crystal  space group  functional  remark  result
TaPd2Cu2  C2/m, no. 12  DFT-r2SCAN  -  single-crystal elastic constant C44 112 GPa; single-crystal elastic constant C55 59.3 GPa; single-crystal elastic constant C66 114 GPa; single-crystal elastic constant C15 8.1 GPa; single-crystal elastic constant C25 -0.5 GPa; single-crystal elastic constant C35 -26.3 GPa
La2MgRh4Ga3  P-4m2, no. 115  DFT-r2SCAN  -  ωp 3.36 eV; RMS Fermi velocity 4.39 ×10⁵ m/s; product of resistivity and mean free path 20.0 ×10⁻¹⁶ Ω m²; plasma frequency along the direction where it is lowest 3.00 eV; largest principal value of ωp 3.53 eV; resistivity × MFP along the best axis 17.9 ×10⁻¹⁶ Ω m²
As2Se3  P21/m, no. 11  r2SCAN+rVV10  -  single-crystal elastic constant C11 105 GPa; single-crystal elastic constant C12 23.5 GPa; single-crystal elastic constant C13 14.4 GPa; single-crystal elastic constant C22 86.3 GPa; single-crystal elastic constant C23 10.1 GPa; single-crystal elastic constant C33 27.3 GPa
RbCdIrCl6  P312, no. 149  r2SCAN+rVV10  -  G 8.3 GPa; Young's modulus of elasticity 22.0 GPa; Poisson ratio 0.33; ρ 3.84 g cm⁻³; hydrostatic bulk modulus 19.6 GPa; elastic anisotropy (universal index) 1.5
FrAmBr6  R-3m, no. 166  r2SCAN+rVV10  -  electron mass m* in the basal (ab) plane 2.5 m_e; electron effective mass me* along the c direction 1.5 m_e
Mn2NiGaC  P4/mmm, no. 123  DFT-r2SCAN  -  D(EF) 0.42 per eV per atom
La6PdTe2  P-62m, no. 189  r2SCAN+rVV10  -  D(EF) 0.81 per eV per atom
CsLiCeO3  Cmcm, no. 63  DFT-r2SCAN  -  VB1–VB2 splitting 0.13 eV
CaAu2In5  Immm  DFT-r2SCAN  -  hyperbolic bandwidth 0.00 eV; mean imaginary part of the interband dielectric function from 800 to 2500 nm 56
CuP3O9  Cc  r2SCAN shifted to the HSE06 gap  -  589 nm refractive index along an indicatrix axis inclined at 53° to a 2.06; refractive index at 589 nm for light polarized along b 2.13; refractive index at 17° from [001] at a wavelength of 589 nm 2.42
LaYAs2  R-3m, no. 166  r2SCAN+rVV10  metallic, and in good metals electrons carry most of the heat  bulk/shear modulus ratio 1.54; P-wave velocity VP 4.97 km/s; shear-wave speed cs 2.93 km/s; average speed of sound 3.24 km/s; θD 322 K; theoretical minimum κL 0.67 W/m-K
Sr4Pd3Ag  Pmm2  DFT-r2SCAN  -  ωp 3.56 eV; RMS Fermi velocity 6.33 ×10⁵ m/s; product of resistivity and mean free path 25.7 ×10⁻¹⁶ Ω m²; plasma frequency along the direction where it is lowest 3.18 eV; largest principal value of ωp 4.11 eV; resistivity × MFP along the best axis 21.4 ×10⁻¹⁶ Ω m²
terbium iron garnet (Tb3Fe5O12)  -  DFT-HSE06  4f levels left out  theoretical minimum vertical gap between the valence and conduction bands 3.32 eV
C10H12N4O5S  P1, no. 1  r2SCAN+rVV10  -  average electron effective mass 13.00 m_e
Tl2SnCl6  Fm-3m, no. 225  r2SCAN+rVV10  -  bulk modulus B 23 GPa
Ca3Rh6Ge5  Pmmn  DFT-r2SCAN  -  theoretical bandgap 0.00 eV
Cs2OsBr6  Fm-3m, no. 225  DFT-HSE06  -  theoretical minimum vertical gap between the valence and conduction bands 1.53 eV
Li2CuAl2  R-3m, no. 166  DFT-r2SCAN  -  color coordinate L* 79; colour parameter a* -5; colour coordinate b* -1; CIE 1976 a,b chroma 5
Ra2GdAmO6  Fm-3m  DFT-r2SCAN  -  m*_DOS (electrons) 29 m_e; effective density of states at the conduction band edge at 300 K 4e+21 cm⁻³; ΔE to next CB (same spin) 0.00 eV; mh* 5.8 m_e; valence band DOS mass 7.7 m_e; Nv at 300 K 5.3e+20 cm⁻³
NaNpCl5  C2/c, no. 15  r2SCAN+U  -  Na-site Vzz -0.48 ×10²¹ V/m²; sodium electric field gradient (EFG) asymmetry parameter 0.58; Na quadrupolar coupling constant CQ (absolute value) 1.20 MHz; highest NQR transition frequency for Na 0.630 MHz
LaAcO2(O2)  Cm, no. 8  r2SCAN shifted to the HSE06 gap  -  photon energy hν at the 1 per micron onset of direct absorption 5.48 eV; theoretical onset–gap separation (E_onset − E_gap) 0.23 eV; photon energy hν at the 10 per micron onset of direct absorption 6.03 eV; optical absorption coefficient for vertical transitions at a wavelength of 589 nm 0.00 per μm; ideal PCE at 0.5 μm absorber thickness (direct transitions only) 0.0 %
ScCu3Zn9  C2/m  DFT-r2SCAN  -  formation energy -0.20 eV atom⁻¹
Np2Co2In  P4/mbm, no. 127  DFT-r2SCAN  -  average Bader volume per Np atom 20.8 Å³; average Bader volume per Co atom 16.3 Å³; average Bader volume per In atom 22.6 Å³
LiH3As2O7  C2/m, no. 12  DFT-r2SCAN  -  bulk/shear modulus ratio 1.67; P-wave velocity VP 4.75 km/s; shear-wave speed cs 2.74 km/s; average speed of sound 3.04 km/s; θD 417 K; theoretical minimum κL 1.2 W/m-K